crystal; space group; system; method; remark; result
cubic Ni-Al compound Ni3Al; Pm-3m, cubic; Cl at a vacancy trap on the Ni sublattice, Cl coordinated by 4 Ni and 4 Al; r2SCAN meta-GGA; run without spin, though r2SCAN would give the crystal moments; "vibrational energy ħω of Cl in the fixed host (lowest of three modes) 27 meV; vibrational energy ħω of Cl in the fixed host (middle of three modes) 33 meV; vibrational energy ħω of Cl in the fixed host (highest of three modes) 33 meV"
orthorhombic NiSi (nickel silicide); Pnma, orthorhombic; interstitial Cl diffusion, at rest Cl takes a site of Si and pushes that atom out, at the highest saddle for diffusion within the (001) plane, Cl next to 6 Ni and 2 Si, host Si displaced off the lattice sites; r2SCAN meta-GGA; -; "vibrational energy ħω of Cl in the fixed host (lowest of three modes) 20 meV; vibrational energy ħω of Cl in the fixed host (middle of three modes) 28 meV; vibrational energy ħω of Cl in the fixed host (highest of three modes) 36 meV"
cubic Al-Sc compound Al3Sc; Pm-3m, cubic; Cl interstitial, other low-energy Cl position, 3 Al + 1 Sc coordination, distance to nearest ideal Al site 1.67 Å; r2SCAN meta-GGA; -; "vibrational energy ħω of Cl in the fixed host (lowest of three modes) 33 meV; vibrational energy ħω of Cl in the fixed host (middle of three modes) 34 meV; vibrational energy ħω of Cl in the fixed host (highest of three modes) 34 meV"
cubic Pd; Fm-3m, cubic; Cl interstitial, lowest-energy site, Cl coordinated by 6 Pd; r2SCAN meta-GGA; run without spin, though r2SCAN would give the crystal moments; "vibrational energy ħω of Cl in the fixed host (lowest of three modes) 40 meV; vibrational energy ħω of Cl in the fixed host (middle of three modes) 40 meV; vibrational energy ħω of Cl in the fixed host (highest of three modes) 40 meV"
TiSi2; Fddd; Cl migration by the interstitial mechanism, at rest Cl takes a site of Si and pushes that atom out, at the highest saddle for diffusion in three dimensions, Cl next to 4 Si and 4 Ti, host Si displaced off the lattice sites; r2SCAN meta-GGA; -; "vibrational energy ħω of Cl in the fixed host (lower of two modes across the path) 30 meV; vibrational energy ħω of Cl in the fixed host (higher of two modes across the path) 34 meV"
cubic Ni; Fm-3m, cubic; interstitial Cl diffusion, FM, at the highest saddle point for 3D diffusion, Cl coordinated by 4 Ni; RPBE; -; "vibrational energy ħω of Cl in the fixed host (lower of two modes across the path) 52 meV; vibrational energy ħω of Cl in the fixed host (higher of two modes across the path) 52 meV"
cubic Ru-Al compound RuAl; Pm-3m, cubic; Cl interstitial, Cl at its preferred site, with 2 Al and 4 Ru in its coordination shell; r2SCAN meta-GGA; -; "vibrational energy ħω of Cl in the fixed host (lowest of three modes) 47 meV; vibrational energy ħω of Cl in the fixed host (middle of three modes) 47 meV; vibrational energy ħω of Cl in the fixed host (highest of three modes) 48 meV"
cubic Mo-Al compound Mo3Al; Pm-3n, cubic; Cl at a vacancy trap on the Mo sublattice, Cl coordinated by 3 Al and 6 Mo; r2SCAN meta-GGA; -; "vibrational energy ħω of Cl in the fixed host (lowest of three modes) 15 meV; vibrational energy ħω of Cl in the fixed host (middle of three modes) 28 meV; vibrational energy ħω of Cl in the fixed host (highest of three modes) 34 meV"
RhAl; Pm-3m; interstitial Cl, most stable site, Cl next to 2 Al and 4 Rh; r2SCAN meta-GGA; -; "vibrational energy ħω of Cl in the fixed host (lowest of three modes) 37 meV; vibrational energy ħω of Cl in the fixed host (middle of three modes) 47 meV; vibrational energy ħω of Cl in the fixed host (highest of three modes) 53 meV"
cubic Os-Al compound OsAl; Pm-3m, cubic; Cl at a vacancy trap on the Al sublattice, Cl coordinated by 4 Al and 3 Os, one Os displaced from its lattice site onto the Al sublattice; r2SCAN meta-GGA; -; "vibrational energy ħω of Cl in the fixed host (lowest of three modes) 19 meV; vibrational energy ħω of Cl in the fixed host (middle of three modes) 19 meV; vibrational energy ħω of Cl in the fixed host (highest of three modes) 33 meV"
CuAl2; I4/mcm; Cl migration by the interstitial mechanism, at the highest saddle for diffusion in three dimensions, Cl next to 2 Al and 2 Cu, host Al displaced off the lattice sites; r2SCAN meta-GGA; -; "vibrational energy ħω of Cl in the fixed host (lower of two modes across the path) 24 meV; vibrational energy ħω of Cl in the fixed host (higher of two modes across the path) 39 meV"
hexagonal TaN (tantalum nitride); P-62m, hexagonal; Cl at a vacancy trap on the N sublattice, Cl coordinated by 5 Ta and 4 N; r2SCAN meta-GGA; -; "vibrational energy ħω of Cl in the fixed host (lowest of three modes) 47 meV; vibrational energy ħω of Cl in the fixed host (middle of three modes) 51 meV; vibrational energy ħω of Cl in the fixed host (highest of three modes) 57 meV"